Q: What does r²SCAN give for the (21̄1̄3) surface of MnFe₃Si₄ in R3?
A: The surface energy γ is 2.08 J/m2.

Q: What does r2SCAN+rVV10 give for the (211) surface of PtInSn in F4̄3m?
A: The surface energy γ is 1.23 J/m2.

In the lab, Al2O3 (phase not stated) shows a mean surface energy of 0.905 J/m² (face).
Task: estimate the GGA-PBEsol result for the (100) surface of aluminum oxide in C2/c.
Answer: surface energy γ 1.54 J/m2

Q: What does r²SCAN give for the (0001) surface of LaCuSb in P6₃/mmc?
A: The surface energy γ is 1.27 J/m2.

Task: estimate the r²SCAN result for the (101̄) surface of La₂Tm₃Ru₂ in C2/c.
Answer: surface energy γ 1.01 J/m2

Q: What does r2SCAN+rVV10 give for the (010) surface of InGaAs₂ in Pmc2₁?
A: The surface energy γ is 0.65 J/m2.

Q: What does r²SCAN give for the (100) surface of CaLu₂O₄ in Fd3̄m?
A: The surface energy γ is 1.16 J/m2.

Task: estimate the r²SCAN result for the (110) surface of Sr₃SnSeS₃ in Cm (remark: may be polar).
Answer: surface energy γ 0.43 J/m2

Q: What does r²SCAN give for the (022̄1) surface of YAg₄Sc₃S₈ in P3m1?
A: The surface energy γ is 0.42 J/m2.

Q: What does r2SCAN+rVV10 give for the (110) surface of GaAl₃Sb₄ in Pmn2₁?
A: The surface energy γ is 0.67 J/m2.

Q: What does GGA-PBEsol give for the (112̄2) surface of Ca₂Y₃Ge₃ in P6₃/mcm?
A: The surface energy γ is 1.01 J/m2.

Task: estimate the r²SCAN result for the (112) surface of CoAlO₃ in Pna2₁ (treated as non-magnetic) (remark: may be polar).
Answer: surface energy γ 2.31 J/m2

Q: What does r²SCAN give for the (001) surface of CaSmNi₂Ga₂ in P4mm?
A: The surface energy γ is 0.56 J/m2.

Q: What does r2SCAN+rVV10 give for the (110) surface of Li₃AlSb₂ in Cmce?
A: The surface energy γ is 0.60 J/m2.

Q: What does r2SCAN+rVV10 give for the (001) surface of HfSe₂I₂ in C2/m?
A: The surface energy γ is 0.11 J/m2.

Q: What does r2SCAN+rVV10 give for the (001) surface of Cu₃Sc₅In₂S₁₀ in P2/m?
A: The surface energy γ is 0.22 J/m2.